Computed values

unmodified anatase TiO2(001), etch step (*Cl)2(*O)TiCl2 → the surface without it + TiCl4(g) (TiCl4 leaving; once the site has reacted with 4 HCl), 1.28 nm^2 surface supercell | rev-vdW-DF2//r2SCAN+rVV10 (remark: not checked against measurements; it's only for a move to another site; other bonds change too; the saddle may be that of another motion; the surface is metastable, as it has a lower form) | overall barrier (largest rise from any state to a later one, desorption included) 1.64 eV
single-silanol-terminated (101) surface of α-cristobalite SiO2 with a hydroxyl density of 4.9 nm⁻², etch step (*O)3SiCl + HCl(g) + H2O(g) → (*O)2SiCl2 + *OH + H2O(g) (HCl breaking the Si-O back bond, with H2O as the proton's relay), supercell cross-section 1.63 nm² | rev-vdW-DF2//r2SCAN+rVV10 (remark: r2SCAN+rVV10 missed its lab check on barriers; a better way to the gas may need less; a higher saddle may lie on the way; a lower path may exist; a proton is already shared or passed in the adsorbed state) | overall barrier (largest rise from any state to a later one, desorption included) 2.24 eV
H-terminated InN(0001) apart from the reaction site, reaction SiH3* + H* → SiH4(g) (recombinative desorption) at two neighbouring top atoms (In-SiH3 and In-H), 75% H coverage of the top-layer atoms, lateral cell area 1.30 nm² | rev-vdW-DF2//r2SCAN+rVV10 (remark: r2SCAN+rVV10 missed its lab check on barriers) | overall barrier (largest rise from any state to a later one, desorption included) 1.06 eV
inward diffusive transport of H at the mixed Al–Ru termination of RuAl(110), H areal density 1.3 nm⁻², from the energetically preferred site in the top 2.15 Å to that 2.15–4.3 Å below the surface | RPBE on rescaled rev-vdW-DF2 geometries (remark: not checked against measurements) | overall barrier (without zero-point energy) 0.24 eV
outward diffusion of N at the Co/Si-terminated CoSi(100) surface, 1.3 N atoms/nm², from its most stable site 2.15 to 4.3 Å deep to that up to 2.15 Å deep | rev-vdW-DF2 (remark: not checked against measurements; a lower route may have been missed) | overall barrier (without zero-point energy) 0.97 eV | zero-point correction to the barrier -0.04 eV | rate prefactor (300 °C) 9.5e+12 s⁻¹
fluorinated α-Al2O3 (0001) surface with an F coverage of 10.2 nm⁻², ligand transfer F* + AlCl(CH3)2 → CH3* + AlFCl(CH3), which hands CH3 to a top Al atom (originally bonded to 2 O and 2 F; already with 2 CH3 in place of as many F), 1.37 nm^2 surface supercell | ωB97M-V//r2SCAN+rVV10 (remark: r2SCAN+rVV10 missed its lab check on barriers; a lower path may exist; other bonds change too; the barrier may be largely the molecule's release from another site; the product has a lower form; the starting surface has a lower form) | overall barrier (largest rise from any state to a later one, desorption included) 4.80 eV
O-modified Pt(111) surface, 0.25 ML O in fcc hollows, (2×2) periodicity, etch step *Pt + *OH + HBr(g) → *Pt-Br + H2O(g) (HBr turning OH into H2O; once the site has reacted with 1 HBr), 1.07 nm^2 surface supercell | RPBE//r2SCAN+rVV10 (remark: not checked against measurements; a higher saddle may lie on the way; its electronic state is in doubt; no saddle was found; the barrier from the intact adsorbed state is unknown) | overall barrier (largest rise from any state to a later one, desorption included) 0.00 eV
adsorbate-free rutile GeO2(110), etch step *Ge + *OH + HBr(g) → *Ge-Br + H2O(g) (HBr turning OH into H2O; once the site has reacted with 1 HBr), supercell cross-section 1.07 nm² | RPBE//r2SCAN+rVV10 (remark: not checked against measurements; a better way to the gas may need less; sensitive to the slab's thickness) | overall barrier (largest rise from any state to a later one, desorption included) 1.20 eV
outward transport of fluorine atoms at the PtSi (011) facet terminated by silicon, lattice parameters ordered b < a < c, 1.3 atoms nm⁻² F, F moving from its lowest-energy site at 0–2.37 Å depth up to its lowest-energy site on the surface | RPBE on rescaled rev-vdW-DF2 geometries (remark: not checked against measurements; the saddle leads to a state with a displaced host atom) | overall barrier (without zero-point energy) 1.21 eV
inward diffusion of H at the stepped Rh(211) surface, the most weakly bound atom of an adsorbed layer of 15.5 H atoms/nm² (11 per cell), with the others left on the surface, from its most stable site up to 2.15 Å deep to that 2.15 to 4.3 Å deep | RPBE on rescaled rev-vdW-DF2 geometries (remark: not checked against measurements) | overall barrier (without zero-point energy) 0.41 eV
non-crystalline HfO2 with 6.7 F atoms per square nanometre, ligand transfer F* + Al(CH3)3 → CH3* + AlF(CH3)2, which hands CH3 to a top Hf atom (originally bonded to 5 F and 1 O), 1.19 nm^2 surface supercell | ωB97M-V//r2SCAN+rVV10 (remark: r2SCAN+rVV10 missed its lab check on barriers; a higher saddle may lie on the way; a lower path may exist; a more strongly bound state lies off this path; one patch of a glass that a learned potential made; the surface is metastable, as it has a lower form) | overall barrier (largest rise from any state to a later one, desorption included) 1.68 eV
hydroxylated wurtzite ZnO(0001), with 5.6 bridging OH per nm², etch step *Zn + *OH + HF(g) + NH3(g) → *Zn-F + H2O(g) + NH3(g) (HF turning OH into H2O, with NH3 as the proton's relay), 1.08 nm² cell | RPBE//r2SCAN+rVV10 (remark: not checked against measurements; a better way to the gas may need less; a higher saddle may lie on the way; a lower path may exist; the polar slab has an unscreened field; the saddle covers only a later part of the step) | overall barrier (largest rise from any state to a later one, desorption included) 1.05 eV
outward diffusion of F at the N-terminated ε-TaN(10-11) surface, the most weakly bound atom of an adsorbed layer of 4.8 F atoms/nm² (4 per cell), with the others left on the surface, from its most stable site 2.15 to 4.3 Å deep to that up to 2.15 Å deep | rev-vdW-DF2 (remark: not checked against measurements; the saddle leads to a state with a displaced host atom) | overall barrier (without zero-point energy) 1.31 eV | zero-point correction to the barrier -0.02 eV | rate prefactor (300 °C) 7.9e+12 s⁻¹
H-terminated Ge(111) (one H per surface Ge atom), etch step (*Ge)3GeH + CF3(g) → (*Ge)3Ge• + CHF3(g) (CF3• taking H), supercell cross-section 1.25 nm² | rev-vdW-DF2//r2SCAN+rVV10 (remark: r2SCAN+rVV10 missed its lab check on barriers; no saddle was found; semilocal DFT tends to lower or remove radicals' barriers; the barrier from the intact adsorbed state is unknown) | overall barrier (largest rise from any state to a later one, desorption included) 0.12 eV
outward diffusion of P at the Si-terminated C54-TiSi2(111) surface, axes a < b < c, 1.5 P atoms/nm², from its most stable site up to 2.15 Å deep to that on the surface | r2SCAN+rVV10 on rescaled rev-vdW-DF2 geometries (remark: not checked against measurements; the clean surface is partly reconstructed; a host atom moved far off its site; metastable, as a structure with a displaced host atom lies over 1 eV lower; the saddle leads to a state with a displaced host atom) | overall barrier (without zero-point energy) 0.68 eV
inward diffusive transport of N at the mixed Si–Ti termination of TiSi(210), axes b < c < a, the most weakly bound atom of an adsorbed layer of 5.1 N atoms/nm² (5 per cell), with the others left on the surface, from its most stable site up to 2.15 Å deep to that 2.15 to 4.3 Å deep | r2SCAN+rVV10 on rescaled rev-vdW-DF2 geometries (remark: not checked against measurements) | overall barrier (without zero-point energy) 1.77 eV
Si ingress at the Al-terminated (110) face of Al3Ti, Si coverage 1.4 × 10¹⁴ cm⁻², on-surface → subsurface (to 2.15 Å depth), lowest-energy site for each | rev-vdW-DF2 (remark: not checked against measurements; metastable, as a structure with a displaced host atom lies lower; a lower minimum on the outer side makes the barrier from there higher; the saddle leads to a state with a displaced host atom) | overall barrier (without zero-point energy) 1.57 eV | zero-point correction to the barrier 0 eV | rate prefactor (300 °C) 1.7e+12 s⁻¹
BaF2 (111), ligand transfer F* + BCl3 → Cl* + BFCl2, which hands Cl to a top Ba atom (originally bonded to 7 F), 1.48 nm^2 surface supercell | HSE06-D3(BJ)//r2SCAN+rVV10 (remark: r2SCAN+rVV10 missed its lab check on barriers; a lower path may exist; a more strongly bound state lies off this path; the saddle may be that of another motion) | overall barrier (largest rise from any state to a later one, desorption included) 0.79 eV
inward diffusive transport of F at the mixed Ni–Si termination of NiSi(010), axis convention b < a < c, the least-bound F of an adlayer with θ(F) = 5.2 nm⁻² (3 per cell), other F atoms remaining on the surface, hop from the preferred adsorption site to the preferred site 0–2.15 Å deep | r2SCAN+rVV10 on rescaled rev-vdW-DF2 geometries (remark: not checked against measurements; the saddle leads to a state with a displaced host atom) | overall barrier (without zero-point energy) 4.13 eV
Si(001)-(2×1):H with one Ga atom immediately below the reaction site, which is itself not part of the H coverage, reaction B2H6(g) → BH3* + BH3(g) (dissociative adsorption) at the two atoms of one dimer (bare Si and bare Si), periodic surface cell, 2.36 nm² | r2SCAN+rVV10 (remark: this method missed its lab check on barriers; a lower path may exist; no saddle was found; the path ends above the lowest product, and the step's own rise may be far lower) | overall barrier (largest rise from any state to a later one, desorption included) 1.53 eV
α-AlF3(01-12) with an added AlF3 monomer, ligand transfer F* + Zn(CH3)2 → CH3* + ZnF(CH3), which hands CH3 to the added Al atom (originally bonded to 5 F), 1.92 nm^2 surface supercell | r2SCAN+rVV10 (remark: this method missed its lab check on barriers; a more strongly bound state lies off this path) | overall barrier (largest rise from any state to a later one, desorption included) 1.76 eV
GaF3(01-12) surface at its five-coordinated site, ligand transfer F* + HI → I* + HF, which hands I to a top Ga atom (originally bonded to 5 F), 2.01 nm^2 surface supercell | r2SCAN+rVV10 (remark: this method missed its lab check on barriers; a barrierless path may exist; a lower path may exist; the product has a lower form; the saddle may be that of another motion) | overall barrier (largest rise from any state to a later one, desorption included) 1.57 eV
O in-diffusion at the Si-terminated (10-11) surface of hexagonal MoSi2, O overlayer of areal density 5.6 nm⁻² (4 atoms per cell), most weakly held atom penetrating from its optimal site on the surface to its optimal site no more than 2.15 Å beneath it, remainder left adsorbed | r2SCAN+rVV10 on rescaled rev-vdW-DF2 geometries (remark: not checked against measurements; the saddle leads to a state with a displaced host atom) | overall barrier (without zero-point energy) 2.11 eV
LiF(100), ligand transfer F* + Si(CH3)4 → CH3* + SiF(CH3)3, which hands CH3 to a top Li atom (originally bonded to 5 F), 1.18 nm² cell | r2SCAN+rVV10 (remark: this method missed its lab check on barriers; a lower path may exist; includes a rearrangement after desorption) | overall barrier (largest rise from any state to a later one, desorption included) 2.96 eV